Calculated properties

According to r2SCAN, Mo4RuZr9 (P6_3/mmc) has a resistivity × MFP, worst axis of 26.0 ×10⁻¹⁶ Ω m².
According to r2SCAN, CuGePZr (P4/nmm) has a resistivity × MFP, worst axis of 77.1 ×10⁻¹⁶ Ω m².
According to r2SCAN, Co3Ir3Ti2 (Pmmm) has a resistivity × MFP, worst axis of 15.4 ×10⁻¹⁶ Ω m².
According to r2SCAN, GaGe2Sn (I-42d) has a resistivity × MFP, worst axis of 16.0 ×10⁻¹⁶ Ω m².
According to r2SCAN, Co3PdPt12 (P4/mmm) has a resistivity × MFP, worst axis of 9.64 ×10⁻¹⁶ Ω m² and a spin polarization of the current of 13 %.
According to r2SCAN, Ir2MgSi (Cmcm) has a resistivity × MFP, worst axis of 24.5 ×10⁻¹⁶ Ω m².
According to r2SCAN, Al9Ca2Ir3 (C2/c) has a resistivity × MFP, worst axis of 47.3 ×10⁻¹⁶ Ω m².
At the r2SCAN+rVV10 level, Ba8Bi5S (I-4) shows a resistivity × MFP, worst axis of 64.2 ×10⁻¹⁶ Ω m².